Computed values

1. the gas-phase dissociation In(EtCp)Me2 → In(EtCp)Me + CH3: ωB97M-V//ωB97X-D3(BJ) (remark: not checked against measurements) bond strength (BDE, 0 K) 2.57 eV
2. As dangling bond (back-bonds to one As, one Ga and one In) near Al2O3 on In0.5Ga0.5As(001) with an As-terminated surface, 1.4 Å into the In0.5Ga0.5As from interface 2, the lower As-terminated (001) face of In0.5Ga0.5As against Al2O3, total charge 0, reaction: among the atoms of As• + HCl, a step that breaks As-H and forms As-H: DFT-r2SCAN (remark: one path at one site in one model; not checked against measurements) E_IS relative to neutral DB + HCl(g) -0.88 eV, final-state energy relative to the isolated neutral dangling bond and gas-phase HCl -1.00 eV, reaction energy from isolated reactants to isolated products 1.85 eV
3. the gas-phase reaction CH3CH(CH3)NC(CH3)NC(CH3)CH3 → CH3C(CH3)NC(CH3)NH + CH3CHCH2: PBE0-D3(BJ) absolute value of the TS imaginary frequency 980 cm^-1, length of the breaking C-H bond in the transition state 1.761 Å, length of the breaking C-N bond in the transition state 1.522 Å, N···H distance in the TS geometry (bond making) 1.126 Å
4. gallium zinc oxide (amorphous, 1 Ga per 2 Zn), Zn atom (bonded to 4 O; 3.82 Å from the defect) at an O vacancy holding one H (charge +1; as H on metal; the missing O was bonded to 2 Ga and 1 Zn; nearest metals Ga at 1.8 Å, Zn at 1.9 Å, Zn at 2.5 Å, Ga at 3.2 Å and Zn at 3.6 Å): DFT-r2SCAN (remark: not checked against measurements; a learned potential made the glass; includes a lasting rearrangement of the glass; without the cell's charged background, about 0.2 eV higher per unit of positive charge; with the core hole its sign may differ) initial-state zinc 1s core-electron binding energy minus its mean value in the film without defects 0.36 eV, Zn 1s BE shift (initial state only, same atom, defective minus pristine) 0.18 eV
5. low-density amorphous InGaZnO4 (5.53 g/cm³), O atom (of a hydroxyl; neighbours Ga at 1.88 Å (which has 4 O), Zn at 2.09 Å (4 O), Zn at 2.12 Å (5 O); H at 0.976 Å; 0.98 Å from the defect) at interstitial H (charge +1; as a hydroxyl; nearest metals Ga at 2.3 Å, Zn at 2.6 Å, Zn at 2.7 Å, Ga at 2.9 Å and In at 3.1 Å), 1 eV broadening, energy scale calibrated to ZnO's measured peak: r²SCAN with a full core hole (remark: not checked against measurements; a learned potential made the glass) O K-edge XAS cross section at the maximum of the sole peak 1.84 Mb
6. diamond cubic Si [Fd-3m], interstitial Na, charge +1: DFT-r2SCAN (remark: such values missed their lab check; one k-point can split like atoms by about 0.3 eV; the frozen core may make Si's shifts 10 to 20% too large) initial-state contribution to the Si 2p XPS binding-energy shift from the pristine crystal, averaged over 4 atoms 2.5 Å from the defect centre 0.56 eV, initial-state contribution to the Si 2p XPS binding-energy shift from the pristine crystal, averaged over 6 atoms 2.8 Å from the defect centre 0.44 eV, initial-state contribution to the Si 2p XPS binding-energy shift from the pristine crystal, averaged over 5 atoms 4.5 Å from the defect centre 0.25 eV
7. gas-phase dissociative ionization e⁻ + SiH3(vinyl) → SiH2(vinyl) + H⁺ + 2 e⁻: r²SCAN-D4//ωB97X-D3(BJ) (remark: not checked against measurements) thermodynamic energy threshold E_thr at 0 K 17.20 eV
8. Ni(tmeda)Cl adsorbed on Al/Ni-terminated NiAl(110), tmeda: tetramethylethylenediamine: rev-vdW-DF2 (remark: some starts fell apart, so it may be short-lived) closest Ni(ads)–Al(surf) contact 2.31 Å, minimum Ni-Ni bond length between adsorbate and surface 2.55 Å, closest N(ads)–Al(surf) contact 2.28 Å, closest Cl(ads)–Ni(surf) contact 2.35 Å, length of the longest C-N bond within the adsorbed species 1.49 Å, intra-adsorbate C–C bond length 1.52 Å